Calculations on the uncovered (0001) face of cobalt with RPBE ΔSCF on r2SCAN+rVV10 geometries (remark: its calibration, in a metal, may not carry over) yield a bulk Co 2p3/2 BE (interior line, vs. E$_F$, calibrated to one measured peak) of 778.29 eV.
With rev-vdW-DF2, we obtain for CoCl on Co/Si-terminated CoSi(100) with 15.4 preadsorbed Si atoms per nm² (A = 1.56 nm²) (remark: this method missed its lab check on clean surfaces; the surface itself rearranges; the layer rearranges into a higher form than its reference, and a lower one may exist; an adsorbed state may be short-lived; the layer is metastable) an E$_{form}$ (ref. Co(s), HCl(g), H$_2$(g)) of -1.13 eV.
With DFT-PBEsol, we obtain for Mg$_2$Rh [I4/mmm] an a-axis length of 3.1671 angstrom and a c-axis length of 10.0475 angstrom.
With DFT-PBEsol, we obtain for Th at the coincidence interface of Ir(111) with Ta-terminated WC-type TaN(0001) (one solute atom per 1.02 nm², matched at 16:13 surface cells, rotated by 13.9°, TaN strained by 2.7% and 2.7%) (remark: the same calculation in r2SCAN missed its lab check; an idealized interface, with no sites tried inside the TaN; the conductor would break within itself first) a Δ(2γ_int) per solute atom in the Rice-Wang model, solute on the Ir fracture surface (negative = embrittling) of -3.58 eV.
With harmonic transition-state theory on optB88-vdW//rev-vdW-DF2, we obtain for the reaction ScBr* → Sc* + Br* on Al/Sc-terminated Al3Sc(111) precovered with 13.8 Al per nm² (A = 1.16 nm²) (remark: the same calculation in rev-vdW-DF2 missed its lab check on clean surfaces' barriers) a log10 k$_{fwd}$ (s⁻¹) at 200 °C of -0.9, a log10 k$_{fwd}$ (s⁻¹) at 300 °C of 1.4, a log10 k$_{fwd}$ (s⁻¹) at 400 °C of 3.0 and a log10 of the reverse reaction rate per site in s⁻¹ at unit coverages and 300 °C of 11.4.
Calculations on the gas-phase reaction ZnCl2(NMe3) → ZnCl2 + NMe3 with a collision-limit estimate on r2SCAN-D4//PBE0-D3(BJ) (remark: not checked against measurements) yield an upper limit of log10 k∞ (k∞ in s⁻¹) at 200 °C of 5.6, an upper limit of log10 k∞ (k∞ in s⁻¹) at 300 °C of 7.5 and an upper limit of log10 k∞ (k∞ in s⁻¹) at 400 °C of 8.9.
With transition-state theory on HSE06-D3(BJ)//r2SCAN+rVV10, we obtain for (1,3-cyclohexadiene)(p-cymene)ruthenium adsorbed on OH-covered Cu$_2$O(100) (5.6 bridging OH per nm²), a model for native Cu oxide (supercell area of 1.43 nm²) (remark: not checked against measurements; crowded by its periodic images) an Arrhenius parameter E$_a$ of molecular desorption at 250 °C of 1.34 eV, a log10 k$_{des}$ (k$_{des}$ in s⁻¹) for desorption of the intact molecule at 150 °C of 2.3, a log10 k$_{des}$ (k$_{des}$ in s⁻¹) for desorption of the intact molecule at 250 °C of 5.4, a log10 k$_{des}$ (k$_{des}$ in s⁻¹) for desorption of the intact molecule at 350 °C of 7.4 and a log10 k$_{des}$ (k$_{des}$ in s⁻¹) for desorption of the intact molecule at 450 °C of 8.9.
Calculations on a Zn atom (bonded to 4 O; to 3 O without the defect; 2.69 Å from the defect) at interstitial H (charge +1; as a hydroxyl; nearest metals Ga at 2.5 Å, Zn at 2.5 Å, Zn at 2.7 Å, Ga at 2.7 Å and Ga at 2.8 Å) in amorphous InGaZnO4 with DFT-r2SCAN (remark: not checked against measurements; a learned potential made the glass; includes a lasting rearrangement of the glass; without the cell's charged background, about 0.2 eV higher per unit of positive charge; with the core hole its sign may differ) yield an initial-state Zn 1s binding energy relative to the average for zinc in the defect-free film of 0.37 eV and a ΔE$_B$(Zn 1s, initial state) with respect to the same site in the defect-free cell of -0.43 eV.
Calculations on a free-standing wire, 1.31 nm across and running along [111], of Au [Fm$\bar{3}$m] (periodic cell of 55 atoms, current parallel to the wire at 300 K, weighted by atomic-sphere projections) with DFT-r2SCAN yield a proportion of the total ballistic conductance G$_{bal}$ on atoms with reduced coordination of 67.0 %.
With HSE06-D3(BJ)//r2SCAN+rVV10, we obtain for the reaction Si-H* + SiMe3(NMe2) → Si-SiMe3* + HNMe2 (SiMe3(NMe2) = (dimethylamino)trimethylsilane) on Si(100)-(2×1), with one H on each dimer atom (1.18 nm² cell) (remark: r2SCAN+rVV10 missed its lab check on barriers) an activation barrier from the adsorbed state of 1.08 eV and an E$_{TS}$ − E(separated reactants) of 0.53 eV.
Calculations on wurtzite-structure GaN with 33.3% of its cation sites occupied by Y ((0001) thin film, -3% epitaxial strain, one Ga$_{32}$Y$_{16}$N$_{48}$ SQS supercell, lowest unconstrained path found for ferroelectric switching of 48 f.u.) with r2SCAN+rVV10 (remark: not checked against measurements) yield a ΔE$_{sw}$ (switching barrier) of 51.3 meV per formula unit.
With HSE06 on r2SCAN geometries, we obtain for an O atom (bonded to 3 In; 2.41 Å from the defect) at interstitial H (charge +1; as a hydroxyl; nearest metals In at 2.3 Å, In at 2.6 Å, Zn at 2.6 Å, In at 2.6 Å and In at 2.8 Å) in amorphous mixed oxide of indium, gallium and zinc in the atomic proportions 4:1:1 (remark: such values missed their lab check; a learned potential made the glass) a C_Q(¹⁷O) of 5.71 MHz.